Simulation summary

r2SCAN gives Al5PtTaTi in Pmm2 a DOS within ~0.2 eV of E_F of 0.458 states/eV per atom.